formula; symmetry; system; functional; remark; result
orthorhombic hafnia(100) surface; Pca21, orthorhombic; polar orthorhombic structure, axes b < c < a, 15.7 Å slab, relaxed in the 1×1 cell, cut between atomic planes 0.17 Å apart, with O outermost on both sides, for the Hf atom 1.11 Å below the outermost atom; DFT-r2SCAN; "may depend on the slab's thickness; not fully relaxed"; "outward displacement from the bulk site 0.13 Å; lateral displacement from the bulk site 0.07 Å; Bader charge 2.60 e; shortest Hf-O distance 1.998 Å"
HfSiO4; I41/amd; C on Hf's site; DFT-HSE06; -; "distance from the C atom to its nearest neighbour, O (charge +4) 1.27 Å; displacement of the C atom from the lattice site (charge +4) 1.49 Å; distance from the C atom to its nearest neighbour, O (charge +2) 1.27 Å; displacement of the C atom from the lattice site (charge +2) 1.46 Å; distance from the C atom to its nearest neighbour, O (charge +1) 1.27 Å; displacement of the C atom from the lattice site (charge +1) 1.46 Å"
bare NiAl(110) surface; -; W atom (bonded to O and 4 Cl, and to Ni of the surface) of intact adsorbed WOCl4, adsorbate coverage of 1.08 per nm²; RPBE ΔSCF on r²SCAN+rVV10 geometries; "not checked against measurements; partly dissociated, with a bond stretched by over 18%; less sure for a transition metal in a compound"; core-level W 4f7/2 binding-energy shift (relative to W bonded to O and 4 Cl in gaseous WOCl4, after adding the adsorbate-free surface's work function) -5.04 eV
SiMe2(NMe2)2 adsorbed on bare InP(110); -; 0.68 intact molecules per nm²; RPBE-D3//r²SCAN+rVV10; the same calculation in r2SCAN+rVV10 missed its lab check; adsorption energy (negative if bound) -0.95 eV
In diffusion along the (10-11)[1-210] symmetric tilt grain boundary in hcp Ru; -; -; RPBE; the same calculation in r2SCAN missed its lab check; "energy of the substitutional In above the most stable state of In there 0.00 eV; energy of the pair of substitutional In and a vacancy on Ru sites above the most stable state of In there 1.20 eV"
bixbyite indium(III) oxide; Ia-3, cubic; nitrogen–zinc complex (N_O–Zn_In), charge -1, spin 1/2, on the In site with 6 O at a mean 2.19 Å, about C1 symmetry, nucleus: In with 5 O at 2.15 to 2.28 Å and 1 N at 2.16 Å, 2.16 Å from the atom with the most spin; r²SCAN on HSE06 geometries; -; "quadrupole coupling eQVzz/h of ¹¹⁵In -118 MHz; net spin on the atom (in its Voronoi cell) -0.006 electrons"
aqueous reaction Si(NHSiH3)(NH2)2-NHSiH3 + H3PO4 + H3O⁺ (Si–N cleavage, silicon nitride cluster model); -; associative mechanism, 3 additional explicit waters, preformed etchant complex at 1 mol/L; B3LYP-D4/C-PCM; "this method missed its lab check; probably overstates the barrier, as another protonated group would leave first; ωB97M-V's Si-N barriers are far below those from measured etch rates"; Gibbs energy rise at 25 °C (between the two points that set ωB97M-V's barrier) 27.8 kJ/mol
reaction Hf(HN(CH3)2)(N(CH3)2)3N* → Hf(N(CH3)2)3N* + HN(CH3)2* on Hf/N-terminated HfN(100); -; -; RPBE//rev-vdW-DF2; this method puts whole depositions too far uphill; reaction energy (each species adsorbed separately) -0.88 eV
wurtzite aluminum nitride; -; platinum dopant on an aluminum site, charge -1, spin 1, about Cs symmetry, nucleus: Pt with 4 N at 2.11 to 2.17 Å, part of the defect and with the most spin; DD-PBE0 on HSE06 geometries; "transition-metal guests' couplings missed their lab check; much of the isotropic part may be the PAW potential's error; the orbital term is left out, and may be large"; isotropic ¹⁹⁵Pt hyperfine coupling a -681 MHz
GaN(10-10) with one NH2 on each top Ga and one H on each top N, after 2.0 NH2 per nm² are replaced by Br; -; reaction NH2(surface) + HBr(g) → Br(surface) + NH3(g), 0.99 nm^2 surface supercell; RPBE//r²SCAN+rVV10; not checked against measurements; "mean reaction energy (from zero up to this coverage) -1.07 eV; mean reaction energy (from 1.0 per nm² up to this coverage) -1.07 eV"
tetragonal tantalum; P42/mnm, tetragonal; interstitial chromium; PBEsol on r²SCAN geometries; not checked against measurements; solution energy (against bulk Cr) 2.41 eV
gallium zinc oxide (amorphous, 5 Ga per 1 Zn); -; "O atom (neighbours Ga at 1.84 Å (which has 4 O), Ga at 1.89 Å (4 O), Ga at 1.92 Å (4 O); 2.33 Å from the defect) at an O vacancy (charge +2; the missing O was bonded to 3 Ga; nearest metals Ga at 1.9 Å, Ga at 2.2 Å, Ga at 2.3 Å, Ga at 3.0 Å and Ga at 3.5 Å)"; HSE06 on r²SCAN geometries; "such values missed their lab check; a learned potential made the glass"; "quadrupole coupling C_Q of ¹⁷O 6.57 MHz; field-gradient asymmetry η 0.53"
HZO; Pc, monoclinic; lanthanum–titanium complex (La_Hf–Ti_Hf), polar orthorhombic phase, Hf and Zr in alternate (001) planes, charge 0, spin 1/2, about C1 symmetry, nucleus: O with 1 Ti at 1.86 Å, 1 Zr at 2.24 Å and 1 La at 2.60 Å, 2.23 Å from the atom with the most spin; PBEsol on HSE06 geometries; a lower, rearranged state exists; "isotropic ¹⁷O hyperfine coupling a -30.2 MHz; axial ¹⁷O hyperfine coupling b (A∥ = a + 2b) -51.4 MHz; quadrupole coupling eQVzz/h of ¹⁷O -4.76 MHz; net spin on the atom (in its Voronoi cell) 0.340 electrons"
LaF3 (0001) surface; -; reaction La* + 3 F* + CF3COOH(g) → La vacancy + LaF2(CF3COO)(g) + HF(g) at a top La atom (originally bonded to 9 F), 1.33 nm^2 surface supercell; r²SCAN+rVV10; this method missed its lab check on which materials etch; overall reaction energy per atom removed 6.04 eV
hydroxylated α-cristobalite SiO2(101) (4.9 OH/nm², single silanols); -; etch step (*O)3SiF + HCl(g) + NH3(g) → (*O)2SiClF + *OH + NH3(g) (HCl breaking the Si-O back bond, with NH3 as the proton's relay), supercell cross-section 1.63 nm²; RPBE//r²SCAN+rVV10; not checked against measurements; "reaction energy (from the separated reactants to the separated products) 1.09 eV; reaction energy (from the separated reactants to the separated products, at the best site found) 0.49 eV"
Si0.5Ge0.5(100), with OH on each dimer's Si and H on its Ge, on alternate sides of the row; -; band of the bend of GeH bonded to three Si (2 modes per cell) at the reacting site after the step O-H* + MoO2Cl2 → O-MoO2Cl* + HCl, 1.2 nm² cell; rev-vdW-DF2; "one random arrangement of the alloy; the product may have lower forms"; harmonic wavenumber (intensity-weighted mean) 537 cm-1
amorphous In-Ga-Zn oxide (In:Ga:Zn = 1:3:6); -; O atom (bonded to 2 In and 2 Zn at 2.03 to 2.12 Å), defect-free, quenched sample 6; HSE06 on r²SCAN geometries; "such values missed their lab check; a learned potential made the glass"; quadrupole coupling C_Q of ¹⁷O 2.75 MHz
the gas-phase ion-pair formation e⁻ + TeH(NiPr2) → TeH⁻ + NiPr2⁺ (rearranged) + e⁻; -; -; PBE0-D3(BJ)//ωB97X-D3(BJ); not checked against measurements; thermochemical threshold energy at 0 K 4.22 eV
hydroxylated α-Al2O3(0001), with 15.3 bridging OH per nm²; -; ordered monolayer of the silanetriol C6H7F9O3Si (O-H* + R-Si(OH)3 → O-Si(OH)2R* + H2O, R = 1H,1H,2H,2H-perfluorohexyl); BEEF-vdW on rev-vdW-DF2 geometries; "not checked against measurements; the silanes aren't cross-linked; a small difference, which magnifies errors"; reaction energy per added molecule (on going from 2.56 to 3.41 per nm², negative if favourable) -0.5 eV
SiGe:Zn (F-43m, N_Zn = 7.3×10²⁰ cm⁻³, 3.12% of Si sites); -; ordered alloy, neutral dopants in a periodic supercell, undoped r2SCAN lattice parameters, without SOC; HSE06 on r²SCAN geometries; not checked against measurements; Fermi level below the valence band edge (undoped host with as many holes in jellium) 0.454 eV
P on C's site near the interface of SiO2 on the polar faces of 4H-SiC; -; 1.2 Å into the 4H-SiC from interface 1, the Si face, (0001), of 4H-SiC against SiO2, at a site bonded to 4 Si, Fermi level at the VBM of 4H-SiC, against black P and graphite; DFT-HSE06; "one site in one model; not checked against measurements"; formation energy (charge +1) -0.48 eV
a-In–Ga–Zn–O with cation ratio In:Ga:Zn = 2:1:3; -; "O atom (bonded to 4 In; 2.84 Å from the defect) at an O vacancy holding one H (charge +1; as H on metal; the missing O was bonded to 1 In, 1 Ga and 1 Zn; nearest metals Zn at 1.9 Å, In at 2.2 Å, In at 3.0 Å, Zn at 3.1 Å and Zn at 3.1 Å)"; HSE06 on r²SCAN geometries; "such values missed their lab check; a learned potential made the glass; includes a lasting rearrangement of the glass"; quadrupole coupling C_Q of ¹⁷O 2.61 MHz
layered hexagonal (held flat) AlN with Sr on 8.33% of the cation sites and Zr on 8.33% of the cation sites; -; stress-free, one quasi-random Al40Sr4Zr4N48 cell; r²SCAN+rVV10; not checked against measurements; energy relative to the wurtzite phase 262.8 meV per formula unit
MoSe2 (2H polytype, P63/mmc) containing 6.7×10²⁰ C atoms per cm³ on 2.08% of its Se lattice sites; -; layered crystal in bulk form, neutral dopant superlattice, r2SCAN+rVV10 cell parameters of the undoped host, SOC excluded; TASK on r²SCAN+rVV10 geometries; "not checked against measurements; one dopant per cell can't show mixed charge states"; number of free carriers per dopant in the host's bands 0.00